Calculated properties

With rev-vdW-DF2, we obtain for an ordered monolayer of the alcohol C18H38O (R-OH → RO* + ½ H2, R = octadecyl) on bare Al(111) (remark: this kind of calculation missed its lab check) a packing density with the lowest energy per molecule (out of 3.63, 4.15 and 4.84) of 4.15 molecules/nm².
With r²SCAN+rVV10 on rev-vdW-DF2 geometries, we obtain for an ordered monolayer of the carboxylic acid C12H25NO2 (R-COOH → RCOO* + H*, R = 11-aminoundecyl, H* on a surface anion) on bare α-Al2O3(0001) (remark: this kind of calculation missed its lab check) a packing density with the lowest energy per molecule (out of 2.56, 3.41 and 5.11) of 3.41 molecules/nm².
Calculations on an ordered monolayer of the alkyne C20H38 (R-C≡CH → RCC* + ½ H2, R = octadecyl) on bare RuAl(110) with rev-vdW-DF2 (remark: this kind of calculation missed its lab check; r2SCAN+rVV10's magnetism here may be an artefact) yield a packing density with the lowest energy per molecule (out of 3.19, 3.99 and 5.32) of 3.99 molecules/nm².
With rev-vdW-DF2, we obtain for an ordered monolayer of the phosphonic acid C11H26NO3P (R-PO(OH)2 → RPO3H* + H*, R = 11-aminoundecyl, H* on a surface anion) on clean rutile TiO2 (110) surface (remark: this kind of calculation missed its lab check; sensitive to the slab's thickness; at one density or more, not every molecule is bonded to the surface; at one density or more, protons moved, so the layer isn't quite the equation's product) a packing density with the lowest energy per molecule (out of 2.61, 3.49 and 5.23) of 2.61 molecules/nm².
With BEEF-vdW on rev-vdW-DF2 geometries, we obtain for an ordered monolayer of the phosphonic acid C12H11O3P (R-PO(OH)2 → RPO3H* + H*, R = biphenyl-4-yl, H* on a surface anion) on clean rutile SnO2 (110) surface (remark: this kind of calculation missed its lab check; sensitive to the slab's thickness; at one density or more, not every molecule is bonded to the surface; at one density or more, protons moved, so the layer isn't quite the equation's product; at one density or more, a proton has passed between the heads, so the equation gives their average form) a packing density with the lowest energy per molecule (out of 2.33, 3.11 and 4.66) of 2.33 molecules/nm².
Calculations on an ordered monolayer of the alkene C6H12 (C-H* + R-CH=CH2 → C-CH2CH2R*, R = butyl) on diamond(111) with complete H termination of the top C atoms, one H each with r²SCAN+rVV10 on rev-vdW-DF2 geometries (remark: this kind of calculation missed its lab check) yield a packing density with the lowest energy per molecule (out of 3.65, 4.56 and 5.21) of 4.56 molecules/nm².
Calculations on an ordered monolayer of the sulfonic acid C18H38O3S (R-SO3H → RSO3* + H*, R = octadecyl, H* on a surface anion) on uncoated GaN(10-10) substrate with r²SCAN+rVV10 on rev-vdW-DF2 geometries (remark: this kind of calculation missed its lab check) yield a packing density with the lowest energy per molecule (out of 2.43, 3.04 and 4.06) of 2.43 molecules/nm².
With r²SCAN+rVV10 on rev-vdW-DF2 geometries, we obtain for an ordered monolayer of the carboxylic acid C7H6O2 (R-COOH → RCOO* + ½ H2, R = phenyl) on unmodified tantalum (110) (remark: this kind of calculation missed its lab check; at one density or more, a carboxylate has bent over, and binds through its carbon too) a packing density with the lowest energy per molecule (out of 3.72, 4.35 and 5.21) of 3.72 molecules/nm².
Calculations on an ordered monolayer of the amine C4H11N (R-NH2 → RNH2*, R = butyl) on unmodified rhenium (0001) with rev-vdW-DF2 (remark: this kind of calculation missed its lab check) yield a packing density with the lowest energy per molecule (out of 3.81, 4.36 and 5.08) of 3.81 molecules/nm².
Calculations on an ordered monolayer of the sulfonic acid C8H18O3S (R-SO3H → RSO3* + H*, R = octyl, H* on a surface anion) on bare tetragonal SrTiO3(001), SrO-ended with BEEF-vdW on rev-vdW-DF2 geometries (remark: this kind of calculation missed its lab check) yield a packing density with the lowest energy per molecule (out of 2.2, 3.3 and 4.95) of 2.20 molecules/nm².
With optB88-vdW on rev-vdW-DF2 geometries, we obtain for an ordered monolayer of the carboxylic acid C12H24O3 (R-COOH → RCOO* + ½ H2, R = 11-hydroxyundecyl) on bare Pt(111) (remark: this kind of calculation missed its lab check) a packing density with the lowest energy per molecule (out of 3.75, 4.28 and 5) of 4.28 molecules/nm².
With BEEF-vdW on rev-vdW-DF2 geometries, we obtain for an ordered monolayer of the phosphonic acid C12H24F3O3P (R-PO(OH)2 → RPO3H* + ½ H2, R = 12,12,12-trifluorododecyl) on unmodified cobalt (0001) (remark: this kind of calculation missed its lab check) a packing density with the lowest energy per molecule (out of 3.17, 3.81 and 4.76) of 4.76 molecules/nm².